DFT results

* thermal ALD of Ir on Ir(211) from Ir(CH2CHCH2)(CO)3, then NH3, doses: 10 Pa for 2 s then 100 Pa for 10 s, with 5 s purges: a mean-field microkinetic model on optB88-vdW//rev-vdW-DF2 (worse than guessing on published processes) (remark: this model missed its lab check; every site acts as a step edge in the model; the precursor already loosens a ligand as it lands; the model has no sink for the precursor's carbon, so any that stays limits growth; self-limited growth, with solid C favoured; growth that counts as self-limited may still rise with the dose) net Ir growth per cycle at 200 °C 0.21 atoms/nm²
* thermal ALD of IrSi on Si-terminated IrSi(011) (axes b < a < c) from IrCl3, then SiH3Cl, doses: 10 Pa for 2 s then 100 Pa for 10 s, with 5 s purges: a mean-field microkinetic model on optB88-vdW//rev-vdW-DF2 (worse than guessing on published processes) (remark: this model missed its lab check; growth from the precursor alone may be false; some by-products' volatility is assumed; saturation is unsure, as dense layers rebuild the surface; unlimited, CVD-like growth from an endless supply of gas, off the film's composition; the amount may depend on the film's assumed reach) net Ir growth per cycle at 300 °C 79 atoms/nm², net Si growth per cycle at 300 °C 120 atoms/nm²